Relaxed structures from a DFT study of Li on Ga's site in Ga3AlP4 (P-43m)

They can include metastable forms and reference structures, such as a clean host or a free molecule. Learned potentials proposed many of the starting structures, and made any amorphous part.

A periodic cell (Al12Ga35LiP48, charge +4), relaxed in r2SCAN:
96
Lattice="5.4595 10.9189 5.4595 5.4595 5.4595 -10.9189 -5.4595 10.9189 -5.4595" pbc="T T T"
P 1.246 17.793 -14.971
Ga 2.684 16.369 -13.621
P 4.101 12.264 -12.266
P 1.362 14.989 -12.283
P 4.115 23.231 -12.245
Al 0.023 16.372 -10.96
Al -0.018 10.934 -10.909
Ga -2.718 13.635 -10.901
Ga 2.736 13.63 -10.913
Ga 3.014 18.84 -10.626
Li 4.043 6.829 -9.567
P 1.375 12.268 -9.552
P 6.788 12.307 -9.574
P -1.361 15.042 -9.582
P 4.086 15.015 -9.565
P 4.125 9.461 -9.512
P 1.324 17.739 -9.542
P 4.118 20.517 -9.524
Ga -2.715 10.939 -8.212
Ga 2.707 10.893 -8.163
Ga -0.008 13.651 -8.197
Ga 5.464 13.693 -8.186
Ga 2.742 16.358 -8.171
Ga 5.477 19.078 -8.174
Ga 5.454 24.563 -8.194
P 5.505 8.256 -8.128
Ga 0.009 19.129 -8.147
Ga 2.72 21.831 -8.142
P 4.132 6.876 -6.93
P 4.08 12.304 -6.862
P 6.791 20.534 -6.864
P 1.329 9.571 -6.821
P -1.401 12.308 -6.81
P 1.354 15.01 -6.838
P 6.816 15.038 -6.833
P 9.551 17.742 -6.823
P 4.08 17.753 -6.823
P 1.36 20.482 -6.804
P 4.093 23.214 -6.827
Ga 8.082 19.141 -5.565
Ga -2.713 8.171 -5.45
Ga 2.709 8.229 -5.496
Al -0.036 10.94 -5.451
Ga -2.779 13.686 -5.474
Ga 8.166 13.691 -5.485
Al 0.016 16.392 -5.484
Al 5.439 16.38 -5.472
Al -0.017 5.472 -5.447
Ga 2.703 13.675 -5.448
Ga 2.726 19.113 -5.449
Al 5.193 11.196 -5.191
P 1.374 6.847 -4.128
P 4.078 9.527 -4.081
P -1.398 9.578 -4.086
P 1.349 12.29 -4.106
P 6.869 12.304 -4.082
P -1.359 14.99 -4.107
P 4.089 15.022 -4.102
P 9.546 15.028 -4.105
P 1.363 17.74 -4.099
P 6.804 17.75 -4.104
P 4.094 20.479 -4.1
Ga -2.459 16.67 -2.998
Ga -2.715 5.479 -2.751
Ga 2.737 5.485 -2.758
Ga 0.017 19.128 -2.762
Ga 0 2.738 -2.738
Ga -0.01 8.191 -2.733
Ga 2.703 10.944 -2.715
Ga 0.042 13.674 -2.719
Ga 5.432 13.662 -2.725
Ga 8.079 16.29 -2.705
Ga 2.736 16.391 -2.731
Ga 5.44 19.12 -2.728
P 1.368 4.115 -1.4
P 4.091 6.829 -1.373
P 1.354 9.554 -1.38
P -1.356 12.282 -1.4
P 4.097 12.282 -1.367
P 1.386 15.022 -1.368
P 4.102 17.745 -1.367
P 1.424 20.446 -1.4
P 6.794 14.984 -1.318
Al 0.03 21.744 -0.103
Al 0.021 5.424 -0.01
Ga 2.746 8.221 -0.032
Al 0.015 10.903 0.006
Al 5.457 10.93 0.009
Ga 2.742 13.654 -0.004
Al 0.038 16.368 -0.009
P 1.368 12.293 1.348
P 4.085 9.565 1.363
P 6.819 12.293 1.369
P 4.092 15.016 1.367
P 1.358 17.753 1.36
Ga 2.719 10.924 2.715

A periodic cell (Al12Ga35LiP48, charge -1, atomic moments summing to 0.6 μB), relaxed in r2SCAN:
96
Lattice="5.4595 10.9189 5.4595 5.4595 5.4595 -10.9189 -5.4595 10.9189 -5.4595" pbc="T T T"
Ga 2.728 10.926 -13.64
Ga -0.003 13.659 -13.646
P 1.365 15.018 -12.283
P 4.09 17.744 -12.277
Ga 2.75 8.243 -10.894
Al 0.003 10.922 -10.917
Al 5.417 10.9 -10.886
Ga 2.726 13.653 -10.922
Al -0.023 16.38 -10.918
Ga 2.706 19.164 -10.941
Al 5.454 21.84 -10.91
P 1.36 12.291 -9.552
P 4.093 15.016 -9.552
P 1.366 17.746 -9.565
P 6.821 17.74 -9.553
P 4.1 9.542 -9.541
P 6.818 12.271 -9.544
P -1.373 15.004 -9.533
P 4.102 20.468 -9.543
Ga 2.727 5.464 -8.16
Ga 0.014 8.189 -8.188
Li 5.452 8.164 -8.187
Ga -2.724 10.925 -8.185
Ga 2.759 10.911 -8.232
Ga -0.004 13.644 -8.187
Ga 5.46 13.644 -8.185
Ga 2.722 16.386 -8.193
Ga 8.195 16.385 -8.178
Ga 5.462 19.114 -8.184
Ga 2.73 21.845 -8.196
Ga 8.165 10.906 -8.131
P 4.066 6.768 -6.799
P 6.813 9.541 -6.839
P 1.38 9.556 -6.832
P -1.361 12.283 -6.813
P 4.104 12.271 -6.822
P 1.363 15.009 -6.825
P 6.826 15.013 -6.819
P 4.097 17.739 -6.822
P 9.549 17.743 -6.807
P 1.363 20.474 -6.828
P 6.816 20.474 -6.828
P 4.093 23.203 -6.821
Ga 2.728 2.732 -5.454
Ga -2.727 8.194 -5.456
Ga 2.756 8.176 -5.481
Al -5.439 10.919 -5.451
Al 0.011 10.911 -5.464
Al 5.512 10.897 -5.483
Ga 2.738 13.639 -5.468
Al -0.007 16.364 -5.453
Al 5.466 16.381 -5.451
Ga 2.73 19.108 -5.462
Al -0.002 5.461 -5.449
Ga -2.75 13.633 -5.426
Ga 8.197 13.646 -5.45
P 1.371 6.821 -4.091
P -1.345 9.543 -4.097
P 4.102 9.555 -4.104
P -4.071 12.23 -4.117
P 1.367 12.283 -4.095
P 6.812 12.294 -4.087
P -1.375 15.017 -4.082
P 4.093 15.01 -4.096
P 9.547 15.02 -4.092
P 1.363 17.738 -4.102
P 6.83 17.744 -4.098
P 4.095 20.472 -4.094
Ga -0.002 2.726 -2.71
Ga 2.722 5.454 -2.715
Ga 0.001 8.184 -2.731
Ga 5.457 8.182 -2.737
Ga -2.732 10.928 -2.747
Ga 2.733 10.908 -2.735
Ga -0.01 13.644 -2.728
Ga 5.453 13.645 -2.719
Ga 2.73 16.378 -2.73
Ga 0.007 19.107 -2.73
P -1.358 6.826 -1.363
P 4.094 6.822 -1.354
P 1.363 9.547 -1.364
P 4.087 12.275 -1.36
P 1.361 15.017 -1.365
P 6.802 15.001 -1.354
P 4.097 17.742 -1.364
P -1.349 17.754 -1.366
P 1.372 20.467 -1.379
P 1.356 4.093 -1.345
Ga 2.718 8.177 0.014
Al -0.005 10.921 -0.004
Al 5.458 10.912 0.004
Ga 2.725 13.649 0.003
P 4.091 9.551 1.368
P 6.818 12.283 1.368
P 4.091 15.011 1.372
P 1.364 17.747 1.365

A periodic cell (Al12Ga35LiP48, charge +1, atomic moments summing to 1.7 μB), relaxed in r2SCAN with forces of up to 0.11 eV/Å left:
96
Lattice="5.4595 10.9189 5.4595 5.4595 5.4595 -10.9189 -5.4595 10.9189 -5.4595" pbc="T T T"
Ga -0.001 13.657 -13.647
P 4.095 12.27 -12.266
P 1.366 15.014 -12.279
P 4.099 17.742 -12.276
Al 5.466 5.473 -10.909
Ga 2.73 8.213 -10.919
Al 5.457 10.897 -10.896
Ga 2.729 13.649 -10.916
Al -0.014 16.383 -10.92
Al 5.457 16.375 -10.915
Ga 2.73 19.124 -10.919
P 4.053 9.569 -9.571
P 1.353 12.287 -9.553
P 4.09 15.01 -9.55
P 1.363 17.745 -9.557
P 6.821 12.279 -9.548
P -1.376 15.011 -9.541
P 4.103 20.476 -9.541
P 6.821 23.201 -9.545
Ga 2.722 5.469 -8.189
Ga 0.003 8.191 -8.193
Li 5.469 8.171 -8.18
Ga -2.73 10.924 -8.193
Ga 2.731 10.919 -8.2
Ga 8.187 10.917 -8.187
Ga 5.456 13.647 -8.186
Ga -0.004 13.655 -8.191
Ga 2.724 16.382 -8.194
Ga 8.189 16.384 -8.185
Ga 5.455 19.106 -8.19
Ga 2.729 21.844 -8.19
P 4.038 6.779 -6.781
P 1.365 9.55 -6.822
P 6.879 9.588 -6.787
P -1.354 12.273 -6.827
P 4.096 12.275 -6.824
P 1.365 15.011 -6.824
P 6.824 15.014 -6.825
P 4.089 17.738 -6.824
P 9.551 17.746 -6.818
P 1.363 20.474 -6.827
P 6.809 20.472 -6.837
P 4.095 23.206 -6.821
Ga 2.729 2.734 -5.458
Ga -2.732 8.19 -5.459
Ga 2.729 8.181 -5.46
Al 0 10.91 -5.456
Al 5.467 10.907 -5.468
Ga -2.725 13.644 -5.461
Ga 2.728 13.64 -5.467
Ga 8.188 13.654 -5.46
Al 0.002 16.378 -5.461
Al 5.454 16.375 -5.463
Ga 2.73 19.113 -5.465
Al 5.46 21.838 -5.463
P 1.352 6.815 -4.084
P -1.357 9.532 -4.083
P 4.094 9.549 -4.098
P -4.034 12.246 -4.132
P 1.364 12.277 -4.092
P 6.824 12.288 -4.094
P -1.362 15.015 -4.095
P 4.089 15.009 -4.094
P 9.553 15.017 -4.09
P 1.366 17.746 -4.095
P 6.817 17.744 -4.104
P 4.092 20.471 -4.092
Ga -0.001 2.728 -2.723
Ga -2.725 5.459 -2.727
Ga 2.728 5.461 -2.721
Ga 0.007 8.184 -2.716
Ga 5.458 8.188 -2.731
Ga -2.728 10.925 -2.735
Ga 2.731 10.913 -2.732
Ga -0.003 13.646 -2.733
Ga 5.449 13.642 -2.731
Ga 2.726 16.38 -2.732
Ga 0.001 19.113 -2.735
P 1.365 4.09 -1.358
P 4.095 6.823 -1.36
P 1.368 9.55 -1.356
P 4.093 12.278 -1.36
P 1.364 15.011 -1.365
P 6.813 15.006 -1.364
P -1.356 17.75 -1.357
P 4.093 17.744 -1.365
P 1.364 20.471 -1.362
Ga 2.728 8.183 0.009
Al 5.461 10.915 0.002
Ga 2.728 13.648 0
Al 0.001 16.375 -0.001
Al 5.453 16.378 0
P 4.092 9.554 1.368
P 1.363 12.283 1.365
P 6.82 12.285 1.366
P 4.094 15.01 1.368

A periodic cell (Al12Ga35LiP48, charge +3, atomic moments summing to 0.4 μB), relaxed in r2SCAN:
96
Lattice="5.4595 10.9189 5.4595 5.4595 5.4595 -10.9189 -5.4595 10.9189 -5.4595" pbc="T T T"
P 1.25 17.782 -14.969
Ga 0.004 13.649 -13.638
Ga 2.703 16.386 -13.605
P 4.11 12.266 -12.256
P 1.37 14.998 -12.271
P 4.063 17.786 -12.284
P 4.122 23.232 -12.235
Al -0.004 10.934 -10.894
Ga -2.715 13.64 -10.89
Ga 2.743 13.636 -10.901
Al 0.031 16.384 -10.939
Al 5.446 16.389 -10.915
Ga 2.795 19.097 -10.801
Li 4.02 6.831 -9.564
P -1.356 15.041 -9.567
P 4.091 15.019 -9.552
P 1.341 17.762 -9.555
P 4.111 9.455 -9.525
P 1.386 12.27 -9.534
P 6.798 12.283 -9.546
P 4.111 20.518 -9.524
P 6.828 23.217 -9.547
Ga -0.015 8.198 -8.183
Ga -2.71 10.939 -8.2
Ga 0.002 13.656 -8.179
Ga 5.455 13.669 -8.178
Ga 2.731 16.38 -8.187
Ga 0.004 19.108 -8.154
Ga 5.448 19.085 -8.192
P 5.499 8.254 -8.134
Ga 2.732 10.899 -8.148
Ga 2.74 21.845 -8.14
P 4.132 6.87 -6.924
P 6.781 20.529 -6.869
P 1.341 9.563 -6.816
P -1.392 12.305 -6.797
P 4.137 12.251 -6.825
P 1.372 15.004 -6.819
P 6.82 15.024 -6.829
P 4.085 17.745 -6.822
P 9.544 17.735 -6.821
P 1.364 20.478 -6.811
P 4.105 23.219 -6.805
Ga 8.075 19.146 -5.569
Ga 2.731 8.229 -5.478
Ga -2.771 13.684 -5.456
Ga 8.172 13.677 -5.464
Al 0.011 16.376 -5.462
Al 5.44 16.367 -5.471
Ga 2.729 19.11 -5.455
Al -0.012 5.471 -5.439
Ga -2.707 8.175 -5.443
Al -0.02 10.934 -5.443
Ga 2.737 13.637 -5.446
Al 5.44 10.986 -5.343
P 1.383 6.843 -4.117
P 4.115 9.535 -4.092
P -1.389 9.579 -4.076
P 1.363 12.281 -4.094
P 6.869 12.3 -4.069
P -1.366 14.986 -4.078
P 4.092 15.015 -4.094
P 9.551 15.028 -4.095
P 1.367 17.738 -4.098
P 6.805 17.743 -4.103
P 4.095 20.478 -4.096
Ga -2.533 16.578 -2.877
Ga 0.012 19.113 -2.755
Ga -2.711 5.48 -2.737
Ga 2.742 5.482 -2.739
Ga 0.003 8.194 -2.722
Ga 2.732 10.927 -2.727
Ga 0.03 13.648 -2.707
Ga 5.433 13.64 -2.731
Ga 8.082 16.286 -2.692
Ga 2.732 16.383 -2.726
P 1.366 4.103 -1.392
P 4.093 6.823 -1.352
P 1.36 9.561 -1.367
P 4.096 12.277 -1.36
P 1.378 15.019 -1.361
P 4.104 17.742 -1.361
P 1.423 20.443 -1.397
P 6.79 14.976 -1.315
Al 0.033 21.745 -0.095
Al 0.026 5.421 0.002
Ga 2.738 8.206 -0.009
Al 5.461 10.921 0.006
Ga 2.734 13.647 0
Al 0.034 16.372 0.012
P 4.092 9.558 1.368
P 1.358 12.292 1.357
P 6.822 12.286 1.373
P 4.09 15.014 1.371
Ga 2.714 10.915 2.714
Ga 5.456 13.649 2.724

A periodic cell (Al6Ga17LiP24, charge +4), relaxed in HSE06:
48
Lattice="-5.4595 -5.4595 5.4595 -5.4595 5.4595 5.4595 -5.4595 0 -10.9189" pbc="T T T"
P -6.788 -1.301 -9.517
Ga -8.241 -0.042 -8.116
P -6.739 1.468 -6.889
P -9.553 -1.346 -6.745
Al -5.379 0.074 -5.477
Ga -8.139 2.807 -5.458
Ga -8.197 -2.656 -5.391
Al -10.875 0.011 -5.384
P -6.753 -1.318 -4.097
P -9.542 1.438 -4.07
Li -12.275 -4.041 -4.049
P -9.639 -3.988 -3.989
P -12.191 -1.436 -3.986
Ga -7.851 0.35 -2.96
Ga -5.368 -2.633 -2.673
Ga -13.597 0.014 -2.675
Ga -2.682 0.027 -2.67
Ga -10.879 2.83 -2.677
P -10.816 -2.606 -2.601
P -6.764 -4.036 -1.369
P -14.953 -1.357 -1.365
P -4.021 -1.322 -1.304
P -12.274 1.44 -1.34
P -6.755 1.437 -1.269
P -9.51 4.132 -1.309
Al -16.305 -0.04 -0.041
Al -5.381 0.02 0.034
Ga -8.137 2.818 0.053
Ga -7.874 -2.945 0.326
Al -11.148 0.333 0.33
P -9.564 -4.042 1.432
P -12.298 -1.318 1.443
P -6.744 -1.292 1.444
P -9.454 1.428 1.426
P -4.056 1.405 1.407
P -6.777 4.142 1.428
Ga -5.391 -2.733 2.788
Ga -10.868 -2.634 2.805
Ga -13.676 0.074 2.826
Ga -8.12 0.052 2.806
Ga -5.445 2.737 2.777
P -9.537 -1.252 4.129
P -6.787 -4.055 4.157
P -6.773 1.385 4.189
Ga -8.245 -2.652 5.419
Al -10.887 0.056 5.535
Ga -8.144 2.759 5.515
P -9.482 1.381 6.877

A periodic cell (Al6Ga17LiP24, charge +3, net moment 1 μB), relaxed in HSE06:
48
Lattice="-5.4595 -5.4595 5.4595 -5.4595 5.4595 5.4595 -5.4595 0 -10.9189" pbc="T T T"
P -6.783 -1.303 -9.506
Ga -8.24 -0.046 -8.1
P -6.741 1.461 -6.881
P -9.536 -1.366 -6.73
Al -5.381 0.074 -5.455
Ga -8.152 -2.686 -5.383
Al -10.858 0.009 -5.376
Ga -8.123 2.803 -5.424
P -6.763 -1.307 -4.07
Li -12.304 -4.033 -4.048
P -9.629 -4.005 -3.998
P -12.202 -1.43 -3.994
P -9.53 1.426 -4.045
Ga -7.942 0.258 -2.831
Ga -5.391 -2.659 -2.679
Ga -13.579 0.031 -2.663
Ga -2.699 0.046 -2.686
Ga -10.882 2.809 -2.658
P -10.818 -2.616 -2.613
P -14.937 -1.357 -1.354
P -6.812 -3.986 -1.338
P -4.036 -1.318 -1.313
P -12.214 1.386 -1.298
P -6.758 1.439 -1.257
P -9.503 4.139 -1.311
Al -16.303 -0.039 -0.039
Al -5.39 0.021 0.049
Al -10.869 0.101 0.135
Ga -8.146 2.809 0.071
Ga -8.065 -2.719 0.179
P -9.557 -4.014 1.417
P -12.255 -1.289 1.412
P -6.754 -1.295 1.449
P -9.47 1.424 1.434
P -4.051 1.408 1.412
P -6.779 4.152 1.429
Ga -5.408 -2.728 2.783
Ga -10.896 -2.646 2.788
Ga -13.641 0.076 2.815
Ga -8.115 0.07 2.802
Ga -5.44 2.75 2.782
P -9.562 -1.236 4.12
P -6.799 -4.054 4.16
P -6.762 1.39 4.2
Ga -8.257 -2.629 5.41
Al -10.916 0.092 5.531
Ga -8.147 2.774 5.513
P -9.481 1.389 6.88

A periodic cell (Al6Ga17LiP24, charge +2), relaxed in HSE06 with forces of up to 0.16 eV/Å left:
48
Lattice="-5.4595 -5.4595 5.4595 -5.4595 5.4595 5.4595 -5.4595 0 -10.9189" pbc="T T T"
P -6.774 -1.317 -9.494
Ga -8.244 -0.062 -8.09
P -6.751 1.437 -6.886
P -9.516 -1.403 -6.716
Ga -8.092 -2.728 -5.372
Al -10.827 0.003 -5.358
Al -5.365 0.096 -5.422
Ga -8.092 2.786 -5.375
P -9.631 -4.034 -4.017
P -12.218 -1.441 -4.014
P -6.768 -1.296 -4.042
P -9.489 1.379 -3.989
P -10.85 -2.655 -2.652
Ga -5.421 -2.693 -2.676
Ga -2.722 0.091 -2.727
Ga -13.547 0.038 -2.638
Ga -8.042 0.096 -2.623
Ga -10.867 2.779 -2.641
P -6.905 -3.88 -1.276
P -14.915 -1.374 -1.333
P -4.043 -1.307 -1.337
P -9.494 4.149 -1.305
P -12.115 1.308 -1.249
P -6.75 1.434 -1.241
Ga -8.355 -2.291 -0.063
Al -16.31 -0.051 -0.047
Al -10.596 -0.104 0.028
Al -5.399 0.011 0.073
Ga -8.145 2.801 0.089
P -9.509 -3.922 1.347
P -12.203 -1.259 1.393
P -6.775 -1.316 1.436
P -9.48 1.412 1.439
P -4.05 1.408 1.418
Li -1.425 1.41 1.382
P -6.778 4.168 1.431
Ga -10.909 -2.676 2.763
Ga -5.425 -2.724 2.766
Ga -13.6 0.1 2.827
Ga -8.094 0.073 2.797
Ga -5.437 2.759 2.789
P -9.599 -1.213 4.108
P -6.812 -4.05 4.157
P -6.748 1.386 4.218
Ga -8.288 -2.611 5.396
Al -10.961 0.148 5.518
Ga -8.151 2.787 5.505
P -9.472 1.384 6.886

A periodic cell (Al6Ga17LiP24, charge +1, net moment 3 μB), relaxed in HSE06:
48
Lattice="-5.4595 -5.4595 5.4595 -5.4595 5.4595 5.4595 -5.4595 0 -10.9189" pbc="T T T"
P -6.957 1.239 -6.694
Ga -8.157 -2.7 -5.481
Al -10.902 0.017 -5.463
Al -5.405 -0.015 -5.434
Ga -8.222 2.763 -5.428
P -9.45 -4.176 -4.187
P -6.813 -1.359 -4.09
P -9.562 1.367 -4.077
Li -10.954 -2.809 -2.708
Ga -8.171 0.014 -2.738
Ga -2.724 -0.004 -2.732
Ga -10.919 2.744 -2.725
P -4.087 -1.359 -1.363
P -12.274 1.367 -1.374
P -6.81 1.375 -1.367
P -9.54 4.094 -1.366
P -9.504 -1.318 -1.333
Ga -8.177 -2.734 -0.002
Al -10.923 0.011 -0.004
Al -5.458 0.001 -0.009
Al -0.041 -0.001 -0.013
Ga -8.179 2.725 -0.004
P -9.537 -4.084 1.369
P -12.264 -1.366 1.361
P -1.368 -1.368 1.364
P -6.82 -1.348 1.363
P -9.545 1.368 1.361
P -4.104 1.371 1.355
P -6.821 4.098 1.36
Ga -10.901 -2.729 2.732
Ga -5.472 -2.732 2.719
Ga -8.184 0.007 2.728
Ga -2.762 -0.022 2.691
Ga -10.903 2.727 2.738
Ga -5.464 2.734 2.721
Ga -13.618 -0.009 2.758
P -6.831 -4.085 4.088
P -4.111 -1.373 4.098
P -9.553 -1.347 4.09
P -12.265 1.369 4.102
P -6.822 1.371 4.095
Ga -8.193 -2.735 5.451
Al -10.913 0 5.466
Ga -8.19 2.726 5.457
P -6.871 -1.306 6.774
P -9.559 1.374 6.822
Ga -8.198 0.015 8.198
P -9.56 -1.354 9.557

A periodic cell (Al6Ga17LiP24, net moment 2 μB), relaxed in HSE06:
48
Lattice="-5.4595 -5.4595 5.4595 -5.4595 5.4595 5.4595 -5.4595 0 -10.9189" pbc="T T T"
P -6.816 -1.354 -9.548
Ga -8.156 0.015 -8.151
P -9.532 -1.387 -6.822
P -6.826 1.405 -6.827
Ga -8.183 -2.778 -5.452
Al -10.87 0.002 -5.485
Al -5.489 0.023 -5.497
Ga -8.191 2.688 -5.469
Al -10.883 -5.436 -5.422
P -9.549 -4.057 -4.091
P -6.803 -1.382 -4.117
P -4.098 1.339 -4.096
P -9.563 1.359 -4.081
Ga -8.144 0.007 -2.779
Li -10.903 -2.686 -2.739
Ga -5.463 -2.728 -2.718
Ga -2.727 -0.017 -2.73
Ga -10.917 2.735 -2.73
P -4.088 -1.377 -1.355
P -12.268 1.358 -1.382
P -6.81 1.365 -1.367
P -9.558 4.106 -1.373
P -9.407 -1.243 -1.224
Ga -8.152 -2.786 0.029
Al -10.962 0.008 0.031
Al -5.457 -0.012 0.001
Ga -8.2 2.732 -0.02
P -12.299 -1.387 1.365
P -6.814 -1.369 1.378
P -4.097 1.337 1.373
P -9.55 1.365 1.368
P -6.826 4.08 1.358
Ga -10.913 -2.735 2.706
Ga -13.678 0.015 2.688
Ga -8.188 -0.005 2.731
Ga -5.451 2.727 2.719
Ga -5.462 -2.732 2.756
P -6.816 -4.12 4.098
P -9.563 -1.37 4.083
P -12.278 1.339 4.084
P -6.823 1.362 4.097
P -4.113 4.077 4.115
Ga -8.222 -2.785 5.43
Al -10.921 -0.01 5.46
Ga -8.177 2.731 5.481
P -6.968 -1.25 6.695
P -9.57 1.368 6.828
Ga -8.233 0.009 8.233

A periodic cell (Al6Ga17LiP24, charge -1, net moment 1 μB), relaxed in HSE06 with forces of up to 0.14 eV/Å left:
48
Lattice="-5.4595 -5.4595 5.4595 -5.4595 5.4595 5.4595 -5.4595 0 -10.9189" pbc="T T T"
Ga -8.178 0.001 -8.139
P -6.822 1.352 -6.807
Ga -8.224 -2.79 -5.461
Al -5.517 -0.016 -5.48
Ga -8.202 2.669 -5.495
P -9.552 -4.089 -4.075
P -6.834 -1.409 -4.108
P -4.113 1.321 -4.105
P -9.598 1.356 -4.115
Li -10.968 -2.746 -2.75
Ga -8.188 0.003 -2.792
Ga -2.728 -0.007 -2.726
Ga -10.934 2.724 -2.743
P -4.104 -1.379 -1.371
P -12.305 1.36 -1.401
P -6.826 1.353 -1.38
P -9.571 4.097 -1.379
P -9.459 -1.275 -1.273
Ga -8.187 -2.784 0.005
Al -16.333 0.011 0.018
Al -10.984 0.002 -0.004
Al -5.455 0 -0.004
Ga -8.208 2.727 -0.03
P -12.301 -1.411 1.344
P -9.569 1.357 1.346
P -6.837 4.085 1.347
P -6.835 -1.365 1.353
P -1.369 -1.348 1.359
P -4.078 1.35 1.352
Ga -10.914 -2.739 2.703
Ga -5.482 -2.739 2.742
Ga -13.674 -0.017 2.667
Ga -8.204 -0.003 2.721
Ga -10.941 2.711 2.735
Ga -5.449 2.726 2.7
P -6.831 -4.11 4.113
P -9.57 -1.374 4.079
P -4.126 -1.383 4.102
P -12.298 1.325 4.078
P -6.835 1.384 4.059
P -4.101 4.084 4.073
Al -10.927 -0.008 5.45
Al -5.521 -0.014 5.447
Ga -8.164 -2.694 5.479
Ga -8.188 2.727 5.466
P -6.825 -1.338 6.819
P -9.589 1.376 6.816
Ga -8.2 -0.017 8.136

A periodic cell (Al6Ga17LiP24, charge -2), relaxed in HSE06:
48
Lattice="-5.4595 -5.4595 5.4595 -5.4595 5.4595 5.4595 -5.4595 0 -10.9189" pbc="T T T"
P -6.816 -1.348 -9.551
Ga -8.173 0 -8.126
P -9.562 -1.382 -6.794
P -6.808 1.35 -6.828
Al -5.515 -0.001 -5.467
Ga -8.17 2.667 -5.487
Ga -8.204 -2.793 -5.432
P -9.568 -4.106 -4.089
P -12.275 -1.356 -4.102
P -6.834 -1.381 -4.074
P -9.561 1.357 -4.088
P -4.09 1.352 -4.116
Li -10.917 -2.72 -2.73
Ga -5.478 -2.727 -2.705
Ga -8.21 -0.017 -2.688
Ga -2.729 0.01 -2.73
Ga -10.917 2.722 -2.729
P -6.848 -4.103 -1.357
P -9.558 -1.355 -1.358
P -12.272 1.357 -1.372
P -6.801 1.381 -1.371
P -9.557 4.111 -1.368
P -4.094 -1.357 -1.35
Ga -8.212 -2.678 -0.019
Al -16.319 0 0.009
Al -10.879 -0.011 -0.017
Al -5.457 0.015 0.014
Ga -8.197 2.734 -0.014
P -12.272 -1.382 1.336
P -6.812 -1.363 1.382
P -9.564 1.388 1.381
P -4.065 1.357 1.358
P -6.822 4.102 1.351
Ga -10.909 -2.725 2.7
Ga -13.661 0.001 2.666
Ga -8.187 0.017 2.73
Ga -5.437 2.733 2.705
Ga -5.464 -2.726 2.76
P -6.825 -4.108 4.115
P -9.562 -1.361 4.078
P -6.81 1.39 4.079
P -4.081 4.079 4.075
Al -10.918 0.015 5.448
Ga -8.162 -2.678 5.476
Al -5.496 -0.011 5.478
Ga -8.177 2.734 5.474
P -9.572 1.38 6.831
Ga -8.163 -0.018 8.147

A periodic cell (Al6Ga17LiP24, charge -1, net moment 1 μB), relaxed in HSE06:
48
Lattice="-5.4595 -5.4595 5.4595 -5.4595 5.4595 5.4595 -5.4595 0 -10.9189" pbc="T T T"
P -6.844 -1.366 -9.528
Ga -8.193 0.017 -8.135
P -6.818 1.343 -6.825
Ga -8.155 -2.685 -5.482
Al -5.504 0.021 -5.458
Ga -8.173 2.674 -5.478
P -9.42 -4.222 -4.224
P -6.815 -1.357 -4.065
P -9.558 1.36 -4.085
Li -10.941 -2.735 -2.722
Ga -5.463 -2.733 -2.72
Ga -8.205 -0.004 -2.686
Ga -2.747 0.011 -2.731
Ga -10.913 2.722 -2.73
P -14.995 -1.355 -1.353
P -9.533 -1.384 -1.375
P -4.103 -1.358 -1.356
P -12.276 1.351 -1.367
P -6.811 1.384 -1.361
P -6.821 -4.086 -1.341
P -9.572 4.096 -1.344
Ga -8.199 -2.683 0.002
Al -10.873 -0.027 -0.033
Al -5.458 0.018 0.014
Al -0.057 -0.023 -0.018
Ga -8.192 2.732 0.005
P -12.279 -1.367 1.338
P -9.56 -4.084 1.358
P -6.81 -1.356 1.385
P -9.563 1.368 1.369
P -4.094 1.375 1.378
P -6.828 4.107 1.368
Ga -10.919 -2.717 2.722
Ga -5.46 -2.734 2.742
Ga -8.186 0.014 2.735
Ga -5.456 2.749 2.732
Ga -13.622 -0.03 2.769
P -6.851 -4.081 4.096
P -4.125 -1.361 4.105
P -9.568 -1.35 4.085
P -6.818 1.386 4.09
Ga -8.195 -2.683 5.476
Al -10.918 0.008 5.467
Al -5.499 0 5.484
Ga -8.191 2.733 5.465
P -6.814 -1.376 6.797
P -9.556 1.368 6.833
Ga -8.157 -0.029 8.149

A periodic cell (Al6Ga17LiP24, charge +4), relaxed in DD-RSH-CAM with forces of up to 0.14 eV/Å left:
48
Lattice="-5.4595 -5.4595 5.4595 -5.4595 5.4595 5.4595 -5.4595 0 -10.9189" pbc="T T T"
P -6.785 -1.292 -9.519
Ga -8.239 -0.04 -8.109
P -6.731 1.48 -6.894
P -9.558 -1.347 -6.741
Al -5.383 0.079 -5.483
Ga -8.144 2.799 -5.455
Ga -8.197 -2.661 -5.392
Al -10.876 0.002 -5.376
P -6.748 -1.317 -4.105
P -9.55 1.428 -4.063
Li -12.268 -4.039 -4.048
P -9.64 -3.988 -3.989
P -12.182 -1.443 -3.973
Ga -7.864 0.331 -2.947
Ga -5.364 -2.633 -2.678
Ga -13.597 0.011 -2.677
Ga -2.686 0.036 -2.675
Ga -10.881 2.833 -2.676
P -10.798 -2.602 -2.594
P -6.76 -4.036 -1.374
P -14.955 -1.357 -1.361
P -4.021 -1.318 -1.304
P -12.27 1.434 -1.34
P -6.76 1.426 -1.262
P -9.513 4.137 -1.308
Al -16.301 -0.036 -0.039
Al -5.376 0.021 0.035
Ga -8.138 2.821 0.052
Ga -7.888 -2.932 0.306
Al -11.143 0.325 0.323
P -9.574 -4.036 1.422
P -12.295 -1.321 1.437
P -6.748 -1.286 1.434
P -9.453 1.421 1.419
P -4.05 1.404 1.406
P -6.774 4.146 1.428
Ga -5.397 -2.731 2.783
Ga -10.874 -2.636 2.81
Ga -13.675 0.074 2.821
Ga -8.119 0.053 2.808
Ga -5.445 2.735 2.778
P -9.543 -1.246 4.132
P -6.785 -4.056 4.163
P -6.768 1.378 4.199
Ga -8.242 -2.645 5.421
Al -10.892 0.06 5.534
Ga -8.143 2.761 5.517
P -9.486 1.379 6.874
